SrIr2In9 (space group P6/mmm, no. 191) | r2SCAN meta-GGA | per-atom electron population of the occupied Ir(5d) states: 8.1 | mean energy of the filled iridium 5d states measured from the Fermi level: -3.19 eV | per-atom electron population of the occupied In(5s) states: 1.1 | mean energy of the filled indium 5s states measured from the Fermi level: -6.02 eV | per-atom electron population of the occupied In(5p) states: 2.1 | mean energy of the filled indium 5p states measured from the Fermi level: -3.67 eV
Sr2AmTaO6 (space group P21/c) | r2SCAN meta-GGA | per-atom electron population of the occupied O(2p) states: 5.0 | normalized first moment of the occupied O 2p projected density of states about the VBM: -4.11 eV
Sr2Pd4Sn3Sb (space group P-4m2, no. 115) | r2SCAN meta-GGA | per-atom electron population of the occupied Sb(5s) states: 1.7 | mean energy of the filled antimony 5s states measured from the Fermi level: -9.67 eV | per-atom electron population of the occupied Sb(5p) states: 3.6 | mean energy of the filled antimony 5p states measured from the Fermi level: -3.30 eV
Na2PbZnF8 (space group Cmmm, no. 65) | r2SCAN meta-GGA | per-atom electron population of the occupied F(2p) states: 5.7 | normalized first moment of the occupied F 2p projected density of states about the VBM: -2.38 eV
Li5Sn2 (space group R-3m, no. 166) | r2SCAN meta-GGA | per-atom electron population of the occupied Sn(5s) states: 1.5 | mean energy of the filled tin 5s states measured from the Fermi level: -7.45 eV | per-atom electron population of the occupied Sn(5p) states: 3.7 | mean energy of the filled tin 5p states measured from the Fermi level: -2.15 eV
harmunite (CaFe2O4) | r²SCAN+U | per-atom electron population of the occupied Fe(3d) states: 5.7 | normalized first moment of the occupied Fe 3d projected density of states about the VBM: -5.81 eV | per-atom electron population of the occupied O(2p) states: 5.2 | normalized first moment of the occupied O 2p projected density of states about the VBM: -2.79 eV
La2Ni4P3 (space group I-4m2, no. 119) | r2SCAN meta-GGA | per-atom electron population of the occupied La(5d) states: 2.4 | mean energy of the filled lanthanum 5d states measured from the Fermi level: -3.25 eV | per-atom electron population of the occupied La(4f) states: 0.2 | mean energy of the filled lanthanum 4f states measured from the Fermi level: -2.13 eV | per-atom electron population of the occupied Ni(3d) states: 8.9 | mean energy of the filled nickel 3d states measured from the Fermi level: -1.99 eV
ScHfGe (space group P4/nmm, no. 129) | r2SCAN meta-GGA | per-atom electron population of the occupied Ge(4p) states: 3.4 | mean energy of the filled germanium 4p states measured from the Fermi level: -2.56 eV
Y3BiSe6 (space group Cmc2_1, no. 36) | r²SCAN+rVV10 | per-atom electron population of the occupied Y(4d) states: 1.8 | per-atom electron population of the occupied Bi(6s) states: 1.9 | normalized first moment of the occupied Bi 6s projected density of states about the VBM: -10.48 eV | per-atom electron population of the occupied Bi(6p) states: 2.3 | per-atom electron population of the occupied Se(4p) states: 4.7 | normalized first moment of the occupied Se 4p projected density of states about the VBM: -2.22 eV
CaMg3In9 (space group C2/m) | r2SCAN meta-GGA | per-atom electron population of the occupied In(5s) states: 1.4 | mean energy of the filled indium 5s states measured from the Fermi level: -5.08 eV | per-atom electron population of the occupied In(5p) states: 2.2 | mean energy of the filled indium 5p states measured from the Fermi level: -3.24 eV
RuI2Br (space group Amm2) | r²SCAN+rVV10 | per-atom electron population of the occupied Ru(4d) states: 7.0 | mean energy of the filled ruthenium 4d states measured from the Fermi level: -2.38 eV | per-atom electron population of the occupied I(5p) states: 5.0 | mean energy of the filled iodine 5p states measured from the Fermi level: -2.73 eV | per-atom electron population of the occupied Br(4p) states: 5.2 | mean energy of the filled bromine 4p states measured from the Fermi level: -3.48 eV
Cs3K3HgCl8 (space group R-3m, no. 166) | r²SCAN+rVV10 | per-atom electron population of the occupied Cl(3p) states: 5.8 | normalized first moment of the occupied Cl 3p projected density of states about the VBM: -0.95 eV
CaGaIO6 (space group P-31c, no. 163) | r2SCAN meta-GGA | per-atom electron population of the occupied Ga(4s) states: 0.5 | normalized first moment of the occupied Ga 4s projected density of states about the VBM: -5.58 eV | per-atom electron population of the occupied Ga(4p) states: 0.7 | normalized first moment of the occupied Ga 4p projected density of states about the VBM: -3.61 eV | per-atom electron population of the occupied I(5p) states: 1.4 | normalized first moment of the occupied I 5p projected density of states about the VBM: -5.70 eV
MgZn5 (space group Cmmm, no. 65) | r2SCAN meta-GGA | per-atom electron population of the occupied Zn(3d) states: 10 | mean energy of the filled zinc 3d states measured from the Fermi level: -7.80 eV
FeRh4AgGa2 (space group P4/mmm, no. 123) | r2SCAN meta-GGA | per-atom electron population of the occupied Ga(4s) states: 1.2 | mean energy of the filled gallium 4s states measured from the Fermi level: -7.13 eV | per-atom electron population of the occupied Ga(4p) states: 2.2 | mean energy of the filled gallium 4p states measured from the Fermi level: -3.78 eV
BaGeSi (space group Pmmm) | r2SCAN meta-GGA | per-atom electron population of the occupied Si(3p) states: 3.1 | mean energy of the filled silicon 3p states measured from the Fermi level: -3.37 eV
SnGeS2 (space group P21/m) | r²SCAN+rVV10 | per-atom electron population of the occupied Sn(5s) states: 1.7 | normalized first moment of the occupied Sn 5s projected density of states about the VBM: -5.84 eV | per-atom electron population of the occupied Sn(5p) states: 1.8 | per-atom electron population of the occupied Ge(4s) states: 1.8 | normalized first moment of the occupied Ge 4s projected density of states about the VBM: -6.87 eV | per-atom electron population of the occupied Ge(4p) states: 1.9
α-KMo2O2(PO4)(P2O7) | r²SCAN+U | per-atom electron population of the occupied K(3p) states: 6.0 | normalized first moment of the occupied K 3p projected density of states about the VBM: -12.23 eV | per-atom electron population of the occupied Mo(4d) states: 3.5 | normalized first moment of the occupied Mo 4d projected density of states about the VBM: -4.50 eV | per-atom electron population of the occupied P(3p) states: 1.1 | normalized first moment of the occupied P 3p projected density of states about the VBM: -6.32 eV
Cs2LiAgSe2 (space group Ibam, no. 72) | r²SCAN+rVV10 | per-atom electron population of the occupied Cs(5p) states: 5.9 | normalized first moment of the occupied Cs 5p projected density of states about the VBM: -8.89 eV | per-atom electron population of the occupied Ag(4d) states: 9.9 | normalized first moment of the occupied Ag 4d projected density of states about the VBM: -3.20 eV | per-atom electron population of the occupied Se(4p) states: 5.3 | normalized first moment of the occupied Se 4p projected density of states about the VBM: -1.53 eV
NaNiAlF6 (space group P42nm) | r²SCAN+U | per-atom electron population of the occupied Ni(3d) states: 8.1 | normalized first moment of the occupied Ni 3d projected density of states about the VBM: -1.41 eV | per-atom electron population of the occupied Al(3p) states: 0.5 | normalized first moment of the occupied Al 3p projected density of states about the VBM: -3.89 eV | per-atom electron population of the occupied F(2p) states: 5.7 | normalized first moment of the occupied F 2p projected density of states about the VBM: -2.59 eV
PbHg4F10 (space group I4/m) | r2SCAN meta-GGA | per-atom electron population of the occupied F(2p) states: 5.7 | normalized first moment of the occupied F 2p projected density of states about the VBM: -2.95 eV
NaAg4Br6 (space group Amm2, no. 38) | r²SCAN+rVV10 | per-atom electron population of the occupied Ag(4d) states: 9.8 | mean energy of the filled silver 4d states measured from the Fermi level: -2.83 eV | per-atom electron population of the occupied Br(4p) states: 5.5 | mean energy of the filled bromine 4p states measured from the Fermi level: -2.66 eV
TaNi9Sb2 (space group P4/mmm) | r2SCAN meta-GGA | per-atom electron population of the occupied Sb(5p) states: 3.6 | mean energy of the filled antimony 5p states measured from the Fermi level: -5.39 eV
Ba2Pt6BSb (space group R-3m, no. 166) | r2SCAN meta-GGA | per-atom electron population of the occupied Ba(5p) states: 6.0 | mean energy of the filled barium 5p states measured from the Fermi level: -13.26 eV | per-atom electron population of the occupied Pt(5d) states: 9.1 | mean energy of the filled platinum 5d states measured from the Fermi level: -3.19 eV | per-atom electron population of the occupied B(2p) states: 2.7 | mean energy of the filled boron 2p states measured from the Fermi level: -4.67 eV
C9H9BrO (space group P2_1/c, no. 14) | r²SCAN+rVV10 | per-atom electron population of the occupied C(2p) states: 2.8 | normalized first moment of the occupied C 2p projected density of states about the VBM: -4.33 eV | per-atom electron population of the occupied H(1s) states: 0.6 | normalized first moment of the occupied H 1s projected density of states about the VBM: -5.27 eV | per-atom electron population of the occupied O(2p) states: 4.7 | normalized first moment of the occupied O 2p projected density of states about the VBM: -3.88 eV
BaRh12Si6 (space group R-3m, no. 166) | r2SCAN meta-GGA | per-atom electron population of the occupied Ba(5p) states: 6.0 | mean energy of the filled barium 5p states measured from the Fermi level: -13.14 eV | per-atom electron population of the occupied Rh(4d) states: 8.4 | mean energy of the filled rhodium 4d states measured from the Fermi level: -2.80 eV | per-atom electron population of the occupied Si(3p) states: 2.6 | mean energy of the filled silicon 3p states measured from the Fermi level: -4.39 eV
Au5SnSb2 (space group P2_1/m, no. 11) | r2SCAN meta-GGA | per-atom electron population of the occupied Sb(5s) states: 1.8 | mean energy of the filled antimony 5s states measured from the Fermi level: -9.51 eV | per-atom electron population of the occupied Sb(5p) states: 3.5 | mean energy of the filled antimony 5p states measured from the Fermi level: -3.71 eV
Mg2HfNi9 (space group R-3m, no. 166) | r2SCAN meta-GGA | per-atom electron population of the occupied Hf(5d) states: 3.1 | mean energy of the filled hafnium 5d states measured from the Fermi level: -3.00 eV | per-atom electron population of the occupied Ni(3d) states: 8.9 | mean energy of the filled nickel 3d states measured from the Fermi level: -2.10 eV
C5H4O2N2 (space group P2_1, no. 4) | r²SCAN+rVV10 | per-atom electron population of the occupied C(2p) states: 2.5 | normalized first moment of the occupied C 2p projected density of states about the VBM: -5.29 eV | per-atom electron population of the occupied H(1s) states: 0.6 | normalized first moment of the occupied H 1s projected density of states about the VBM: -6.06 eV | per-atom electron population of the occupied O(2p) states: 4.6 | normalized first moment of the occupied O 2p projected density of states about the VBM: -3.46 eV
KCdPdF6 (space group Imma, no. 74) | r2SCAN meta-GGA | per-atom electron population of the occupied K(3p) states: 6.0 | normalized first moment of the occupied K 3p projected density of states about the VBM: -11.35 eV | per-atom electron population of the occupied Cd(4d) states: 10 | normalized first moment of the occupied Cd 4d projected density of states about the VBM: -6.66 eV | per-atom electron population of the occupied Pd(4d) states: 7.9 | normalized first moment of the occupied Pd 4d projected density of states about the VBM: -2.94 eV
HfMnAs2 (space group P-3m1, no. 164) | r2SCAN meta-GGA | per-atom electron population of the occupied Hf(5d) states: 3.1 | per-atom electron population of the occupied Mn(3d) states: 5.4 | mean energy of the filled manganese 3d states measured from the Fermi level: -3.64 eV | per-atom electron population of the occupied As(4s) states: 1.6 | mean energy of the filled arsenic 4s states measured from the Fermi level: -11.66 eV | per-atom electron population of the occupied As(4p) states: 4.0
Mg6Rh2Ag (space group P4_2/mnm, no. 136) | r2SCAN meta-GGA | per-atom electron population of the occupied Rh(4d) states: 9.0 | mean energy of the filled rhodium 4d states measured from the Fermi level: -1.95 eV | per-atom electron population of the occupied Ag(4d) states: 9.9 | mean energy of the filled silver 4d states measured from the Fermi level: -5.79 eV